DFT results

Ba2PtZn2 [C2/m], Au replacing Pt (Au_{Pt}), 1/6 substitution | N12 | density of states within about 0.4 eV of the Fermi energy 0.660 states/eV per atom
BaAg3Te3 [R-3] | r2SCAN+SOC | density of states within about 0.4 eV of the Fermi energy 0.550 states/eV per atom
Y3Sc3RuBi2 [P31m] | PBEsol | density of states within about 0.4 eV of the Fermi energy 0.946 states/eV per atom
Mg3Ga [P-6m2] | PBEsol (remark: doubtful) | density of states within about 0.4 eV of the Fermi energy 0.416 states/eV per atom
SrAu2Ag2 [I4/mmm] | HSE06 | density of states within about 0.4 eV of the Fermi energy 0.295 states/eV per atom
TaNi6Zn [P-6m2], Au replacing Zn (Au_{Zn}), 1/6 substitution | r²SCAN | density of states within about 0.4 eV of the Fermi energy 0.813 states/eV per atom
Ca2Ir4ZnSi3 [P-4m2], Al replacing Si (Al_{Si}) (4-fold site), 1/9 substitution | LDA | density of states within about 0.4 eV of the Fermi energy 0.330 states/eV per atom
Ba3Ga2Si4 [C2/m], Sn replacing Ga (Sn_{Ga}), 1/6 substitution | r2SCAN+rVV10 | density of states within about 0.4 eV of the Fermi energy 0.400 states/eV per atom
PtPdAgB [R3m], neutral Pt vacancy, 28-atom cell | r2SCAN+D3(BJ) | density of states within about 0.4 eV of the Fermi energy 0.224 states/eV per atom
HfNb2V3N6 [P3m1], neutral Hf-on-V antisite (site 2 of 3), 48-atom cell | PBEsol (remark: doubtful: the average over energy may be far from the value at the Fermi level itself, and can even change the other way) | density of states within about 0.4 eV of the Fermi energy 0.370 states/eV per atom
In3AlN3As [Pm], Te replacing As (Te_{As}), 1/4 substitution | optPBE-vdW | density of states within about 0.4 eV of the Fermi energy 0.169 states/eV per atom
IrAl3 [P6_3/mmc], Ga replacing Al (Ga_{Al}) (11-fold site), 16.7% Ga doping | vdW-DF-cx | density of states within about 0.4 eV of the Fermi energy 0.254 states/eV per atom
Ag5Al7 [Pm] | r2SCAN+D3(BJ) | density of states within about 0.4 eV of the Fermi energy 0.304 states/eV per atom
Nb4CoPtAl6 [P-3m1] | PBEsol | density of states within about 0.4 eV of the Fermi energy 0.560 states/eV per atom | alloy formation enthalpy from the P63/mmc parent compounds Nb2CoAl3 and Nb2PtAl3 -1.584 meV atom⁻¹
Nb2TiMoC4 [I-4m2], neutral Nb-on-Ti antisite, 32-atom cell | r²SCAN | density of states within about 0.4 eV of the Fermi energy 0.389 states/eV per atom
ScHfN2 [R-3m], neutral Hf vacancy, 28-atom cell | AM05 | density of states within about 0.4 eV of the Fermi energy 0.160 states/eV per atom